compound, space group, method, mean distance from the Co site to its 5 nearest neighbours [Å]
La4CoPdSn8, "Cm, monoclinic", r²SCAN, 2.532